Computed values

| compound | space group | case | functional | remark | result |
|---|---|---|---|---|---|
| appearance of Cl⁺ from gaseous HfCl3(NC4H8) under electron impact (co-products: HfCl2(NC4H8) + 2 e⁻) | - | ligand: pyrrolidino | B2GP-PLYP-D3(BJ)//ωB97X-D3(BJ) | not checked against measurements | thermochemical threshold energy at 0 K 18.24 eV |
| the gas-phase reaction [Ga(OiPr)]2 → 2 Ga(OiPr) | - | - | PBE0-D3(BJ) | not checked against measurements | dissociation enthalpy at 298 K 120.2 kJ/mol; reaction entropy at 298 K and 1 bar 203 J/(mol K) |
| amorphous indium gallium zinc oxide with an atomic ratio of In:Ga:Zn = 3:1:1 | - | O atom (bonded to 2 In and 1 Zn; 2.14 Å from the defect) at interstitial H (charge +1; as a hydroxyl; nearest metals Ga at 2.5 Å, Zn at 2.6 Å, In at 2.7 Å, In at 2.9 Å and In at 3.1 Å) | r²SCAN | not checked against measurements; a learned potential made the glass; without the cell's charged background, about 0.2 eV higher per unit of positive charge; with the core hole its sign may differ | initial-state O 1s binding-energy shift (relative to its element's mean in the defect-free film) -0.02 eV; initial-state O 1s binding-energy shift (relative to the same atom without the defect) 0.29 eV |
| amorphous InGaZnO4 of low density (5.53 g/cm³) | - | H atom (of a hydroxyl; nearest O at 0.995 and 1.77 Å; its O has Zn at 1.94 Å (which has 4 O), Zn at 2.12 Å (4 O), In at 2.32 Å (5 O)) at interstitial H (charge -1; as a hydroxyl; nearest metals Zn at 2.3 Å, Zn at 2.4 Å, Ga at 3.0 Å, In at 3.0 Å and Zn at 3.0 Å) | HSE06 on r2SCAN geometries | such values missed their lab check, which had only other elements; a learned potential made the glass; metals trap two of the electrons, and in HSE06 such forms are almost never as stable as charge +1; includes a lasting rearrangement of the glass | quadrupole coupling C_Q of ²H 0.213 MHz; field-gradient asymmetry η 0.07 |
| SiHF_ads → SiF_ads + H_ads on silicon-terminated NiSi2(111) | - | - | rev-vdW-DF2 | this method missed its lab check | activation barrier from the adsorbed reactant 0.42 eV |
| the aqueous reaction H2O2 + Al(OH)2(SbH2)(H2O) → H2O + Al(OH)2(OSbH2)(H2O) | - | undissociated molecules at 1 mol/L in pure water, no explicit solvent | LC-ωPBE-D3(BJ)/SMD//B3LYP-D4 | checked against only a few measurements | Gibbs energy of reaction at 25 °C -425.9 kJ/mol |
| ZrCp(NMe2)3 adsorbed on bare Ru(0001) | - | coverage 0.99 per nm², intact | vdW-DF2 | - | shortest bond from adsorbate N to surface Ru 2.33 Å |
| scandium trialuminide | Pm-3m | Ru atom occupying a Sc lattice site | r²SCAN | - | relaxation volume (216-site supercell) -7.8 Å³; distance from the defect atom to the nearest Al atom 2.52 Å; displacement of the Ru defect atom from the center of its site 0.50 Å; Bader charge of the Ru defect atom -2.81 e |
| Co/Si-terminated CoSi(100) with one Si atom 4.4 Å below the surface replaced by Mo | - | - | r2SCAN+rVV10 on rescaled rev-vdW-DF2 geometries | the same calculation in rev-vdW-DF2 missed its lab check on pure metals; the slab may have a lower magnetic state; the clean slab may be magnetic | substitution energy (Mo taken from solid Mo, Si returned to solid Si) 2.31 eV |
| diffusion of the Mo self-interstitial in bulk tetragonal MoSi2 | - | - | GGA-PBEsol | the same calculation in r2SCAN missed its lab check | migration barrier 1.23 eV |
| CsHg intermetallic | P-1 | relaxed using the r2SCAN functional, a the shortest axis and c the longest | r2SCAN + spin-orbit coupling + Boltzmann transport with a constant relaxation time | the same calculation in r2SCAN missed its lab check on Hall coefficients for a constant mean free path; the mean Hall coefficient's sign depends on the scattering that is assumed | ordinary weak-field Hall coefficient at 295 K (negative if electron-like) (averaged over directions) -9.31 ×10⁻¹⁰ m³/C |
| perovskite SrHfO3 supercell of 8 formula units with 2 O replaced by N and another 1 O removed | - | minimum-energy configuration among those sampled, fully optimized, P1 symmetry, a ≤ b ≤ c in pseudocubic notation, monodomain, clamped-cell response at 0 K | LDA | the same calculation in r2SCAN+rVV10 missed its lab check | mean static permittivity 28.2; static permittivity along a 28.3; static permittivity along b 28.7; static permittivity along c 27.6 |
| single Rh adatom on clean α-Al2O3(0001) | - | no reaction with the surface | r2SCAN+rVV10 | this method missed its lab check | binding energy against the free atom (positive if bound) 2.11 eV |
| V_O+2H near the interface of a-SiO2 on a-InGaZnO4 (model 2) | - | within non-crystalline InGaZnO4, 6.6 Å from interface no. 1 | HSE | one site in one model; a nearby site is lower; a lower state of another sort isn't counted; a lower structure may be missing; the passivant doesn't stay bonded at the defect; includes a wider rearrangement of the stack; an unsure charge correction; not checked against measurements | binding energy (positive if bound) relative to 2 separate atoms of interstitial H 5.0 Å into the amorphous InGaZnO4 (Fermi level at the VBM of amorphous InGaZnO4) 3.59 eV |
| gaseous SnF4(SMe2) | - | name: (dimethyl sulfide)tetrafluorotin | r2SCAN-D4//ωB97X-D3(BJ) | not checked against measurements | vertical ionization energy 10.51 eV; adiabatic ionization energy (the cation is in loosely held pieces) 9.19 eV; vertical electron affinity 0.47 eV; adiabatic electron affinity 1.81 eV; anion vertical detachment energy 2.97 eV |
| w-Al0.67Sc0.33N with 4.17% of the anion sites occupied by C and 4.17% by O | - | fully relaxed, single Al32Sc16C2N44O2 SQS | HSE | the same calculation in r2SCAN+rVV10 missed its lab check | optical permittivity perpendicular to c 4.79; optical permittivity along c 5.10 |